First-principles data

Formula & System & Method & Remark & Result \\
\hline
amorphous HfO2 with 6.7 OH per nm² & HfCl4 adsorbed on a full inhibitor layer of CF3C2H4SH (bound by CF3C2H4SH + OH* → C3H4SF3* + H2O; 3.3 per nm²), less one molecule per cell,, 1.19 nm² cell & transition-state theory on HSE06-D3(BJ)//r²SCAN+rVV10 & not checked against measurements; one patch of a glass that a learned potential made; with estimated vibrations & activation energy for molecular desorption from the Arrhenius equation at 250 °C 1.65 eV; log10 k$_{des}$ (k$_{des}$ in s⁻¹) for desorption of the intact molecule at 150 °C -2.5; log10 k$_{des}$ (k$_{des}$ in s⁻¹) for desorption of the intact molecule at 250 °C 1.3; log10 k$_{des}$ (k$_{des}$ in s⁻¹) for desorption of the intact molecule at 350 °C 3.8 \\
clean ruthenium (0001) surface & TiBr4 adsorbed on a full inhibitor layer of (dimethylamino)trimethylsilane (bound by SiMe3(NMe2) → SiC5H14N* + ½ H2; 1.9 per nm²), less one molecule per cell,, 1.57 nm² surface unit cell & transition-state theory on rev-vdW-DF2//r²SCAN+rVV10 & not checked against measurements; with estimated vibrations & activation energy for molecular desorption from the Arrhenius equation at 400 °C 3.72 eV; log10 k$_{des}$ (k$_{des}$ in s⁻¹) for desorption of the intact molecule at 250 °C -18.4; log10 k$_{des}$ (k$_{des}$ in s⁻¹) for desorption of the intact molecule at 400 °C -10.3; log10 k$_{des}$ (k$_{des}$ in s⁻¹) for desorption of the intact molecule at 550 °C -5.3 \\
uncovered WC(0001) terminated by W & tetrakis(dimethylamido)hafnium adsorbed on a full inhibitor layer of aniline (bound by aniline → C6H6N* + ½ H2; 3.4 per nm²), less one molecule per cell,, 0.88 nm² surface unit cell & transition-state theory on optB88-vdW//r²SCAN+rVV10 & not checked against measurements; crowded by its periodic images; the layer has a lower form; with estimated vibrations & activation energy for molecular desorption from the Arrhenius equation at 250 °C 1.26 eV; log10 k$_{des}$ (k$_{des}$ in s⁻¹) for desorption of the intact molecule at 150 °C 4.1; log10 k$_{des}$ (k$_{des}$ in s⁻¹) for desorption of the intact molecule at 250 °C 7.0; log10 k$_{des}$ (k$_{des}$ in s⁻¹) for desorption of the intact molecule at 350 °C 8.9 \\
OH-terminated hexagonal La$_{2}$O$_{3}$(0001) at a coverage of 10.0 OH nm⁻² & (cyclopentadienyl)tris(dimethylamido)hafnium adsorbed, 1.20 nm² surface unit cell & transition-state theory on HSE06-D3(BJ)//r²SCAN+rVV10 & not checked against measurements; includes a rearrangement of the surface; the slab has a lower form; the surface has many forms, and lower ones may exist & activation energy for molecular desorption from the Arrhenius equation at 250 °C 1.53 eV; log10 k$_{des}$ (k$_{des}$ in s⁻¹) for desorption of the intact molecule at 150 °C 4.7; log10 k$_{des}$ (k$_{des}$ in s⁻¹) for desorption of the intact molecule at 250 °C 8.2; log10 k$_{des}$ (k$_{des}$ in s⁻¹) for desorption of the intact molecule at 350 °C 10.6; log10 k$_{des}$ (k$_{des}$ in s⁻¹) for desorption of the intact molecule at 450 °C 12.3 \\
SiOCH model surface of methylated a-SiO$_{2}$ (2.8 Si-CH$_{3}$/nm², 1.4 OH/nm²) & HCl adsorbed on a full inhibitor layer of acetic acid (bound by AcOH + OH* → C2H3O2* + H2O; 0.7 per nm²), 1.45 nm² surface unit cell & transition-state theory on rev-vdW-DF2//r²SCAN+rVV10 & r2SCAN+rVV10 missed its lab check on layers' densities and losses; one patch of a glass that a learned potential made; the slab may have a lower form & activation energy for molecular desorption from the Arrhenius equation at 250 °C 0.27 eV; log10 k$_{des}$ (k$_{des}$ in s⁻¹) for desorption of the intact molecule at 150 °C 11.4; log10 k$_{des}$ (k$_{des}$ in s⁻¹) for desorption of the intact molecule at 250 °C 12.0; log10 k$_{des}$ (k$_{des}$ in s⁻¹) for desorption of the intact molecule at 350 °C 12.4; log10 k$_{des}$ (k$_{des}$ in s⁻¹) for desorption of the intact molecule at 450 °C 12.7 \\
clean molybdenum (110) surface & bis(cyclopentadienyl)dihydridomolybdenum adsorbed on a full inhibitor layer of acetic acid (bound by AcOH → C2H3O* + O* + ½ H2; 3.9 per nm²), 1.54 nm² surface unit cell & transition-state theory on optB88-vdW//r²SCAN+rVV10 & not checked against measurements; with estimated vibrations & activation energy for molecular desorption from the Arrhenius equation at 250 °C 0.85 eV; log10 k$_{des}$ (k$_{des}$ in s⁻¹) for desorption of the intact molecule at 150 °C 6.9; log10 k$_{des}$ (k$_{des}$ in s⁻¹) for desorption of the intact molecule at 250 °C 8.9; log10 k$_{des}$ (k$_{des}$ in s⁻¹) for desorption of the intact molecule at 350 °C 10.2 \\
pristine TiN(100) & MoCl5 adsorbed on a full inhibitor layer of p-toluidine (bound by toluidine → C7H8N* + ½ H2; 5.6 per nm²), less one molecule per cell,, 1.78 nm² surface unit cell & transition-state theory on optB88-vdW//r²SCAN+rVV10 & not checked against measurements; each molecule is taken to wait as the bound ion; the adsorbed precursor is ionized, so this holds only at about one per cell; with estimated vibrations & activation energy for molecular desorption from the Arrhenius equation at 400 °C 1.21 eV; log10 k$_{des}$ (k$_{des}$ in s⁻¹) for desorption of the intact molecule at 250 °C 5.2; log10 k$_{des}$ (k$_{des}$ in s⁻¹) for desorption of the intact molecule at 400 °C 7.8; log10 k$_{des}$ (k$_{des}$ in s⁻¹) for desorption of the intact molecule at 550 °C 9.4 \\
bare W(110) & tetrakis(dimethylamido)hafnium adsorbed on a full inhibitor layer of tris(dimethylamino)(methyl)silane (bound by SiMe(NMe2)3 → SiC5H15N2* + C2H6N*; 1.3 per nm²), 1.48 nm² cell & transition-state theory on r²SCAN+rVV10 & not checked against measurements; the inhibitors move aside, over an unknown barrier; with estimated vibrations & activation energy for molecular desorption from the Arrhenius equation at 250 °C 0.82 eV; log10 of the attempt frequency for molecular desorption in s⁻¹ at 250 °C 19.1; log10 k$_{des}$ (k$_{des}$ in s⁻¹) for desorption of the intact molecule at 150 °C 9.3; log10 k$_{des}$ (k$_{des}$ in s⁻¹) for desorption of the intact molecule at 250 °C 11.2; log10 k$_{des}$ (k$_{des}$ in s⁻¹) for desorption of the intact molecule at 350 °C 12.5 \\
pristine NiAl(110) & bis(ethylcyclopentadienyl)ruthenium adsorbed on a full inhibitor layer of butanethiol (bound by BuSH → C4H9S* + ½ H2; 6.5 per nm²), less one molecule per cell,, 0.92 nm² surface unit cell & transition-state theory on optB88-vdW//r²SCAN+rVV10 & not checked against measurements; the reference layer relaxed to a lower form; with estimated vibrations & activation energy for molecular desorption from the Arrhenius equation at 250 °C 0.92 eV; log10 k$_{des}$ (k$_{des}$ in s⁻¹) for desorption of the intact molecule at 150 °C 7.2; log10 k$_{des}$ (k$_{des}$ in s⁻¹) for desorption of the intact molecule at 250 °C 9.3; log10 k$_{des}$ (k$_{des}$ in s⁻¹) for desorption of the intact molecule at 350 °C 10.8 \\
amorphous Al$_{2}$O$_{3}$ with 7.2 OH/nm² & MoCl5 adsorbed on a full inhibitor layer of pinacolborane (bound by HBpin + H* → BC6H12O2* + H2; 2.7 per nm²), less one molecule per cell,, 1.11 nm² surface unit cell & transition-state theory on HSE06-D3(BJ)//r²SCAN+rVV10 & not checked against measurements; one patch of a glass that a learned potential made; the slab has a lower form; with estimated vibrations & activation energy for molecular desorption from the Arrhenius equation at 400 °C 1.42 eV; log10 k$_{des}$ (k$_{des}$ in s⁻¹) for desorption of the intact molecule at 250 °C 5.3; log10 k$_{des}$ (k$_{des}$ in s⁻¹) for desorption of the intact molecule at 400 °C 8.4; log10 k$_{des}$ (k$_{des}$ in s⁻¹) for desorption of the intact molecule at 550 °C 10.3 \\
bare Cu(111) & dimethylbis(methylcyclopentadienyl)hafnium adsorbed, 1.48 nm² cell & transition-state theory on rev-vdW-DF2//r²SCAN+rVV10 & this method missed its lab check on desorption & activation energy for molecular desorption from the Arrhenius equation at 250 °C 0.79 eV; log10 k$_{des}$ (k$_{des}$ in s⁻¹) for desorption of the intact molecule at 150 °C 7.6; log10 k$_{des}$ (k$_{des}$ in s⁻¹) for desorption of the intact molecule at 250 °C 9.4; log10 k$_{des}$ (k$_{des}$ in s⁻¹) for desorption of the intact molecule at 350 °C 10.6; log10 k$_{des}$ (k$_{des}$ in s⁻¹) for desorption of the intact molecule at 450 °C 11.5 \\
bare Si-Co-Si-terminated CoSi$_{2}$(111) surface & tetrakis(dimethylamido)hafnium adsorbed on a full inhibitor layer of (dimethylamino)trimethylsilane (bound by SiMe3(NMe2) → SiC5H14N* + H*; 2.7 per nm²), 1.10 nm² surface unit cell & transition-state theory on r²SCAN+rVV10 & not checked against measurements; with estimated vibrations & activation energy for molecular desorption from the Arrhenius equation at 250 °C 0.64 eV; log10 of the attempt frequency for molecular desorption in s⁻¹ at 250 °C 19.1; log10 k$_{des}$ (k$_{des}$ in s⁻¹) for desorption of the intact molecule at 150 °C 11.5; log10 k$_{des}$ (k$_{des}$ in s⁻¹) for desorption of the intact molecule at 250 °C 13.0 \\